Crystal & Space group & System & Functional & Remark & Substitutional energy [eV] \\
\hline
Co$_{4}$NbRu & F-43m & Ta$_{Nb}$ defect, substituted fraction x = 1/4 & rVV10 & doubtful: it includes the strain energy of another functional's geometry & -0.13 \\
α2-AlTi$_{3}$ & - & Cu$_{Al}$ defect, substituted fraction x = 1/12 & MACE-MPA-0 (machine-learned potential) & - & 1.32 \\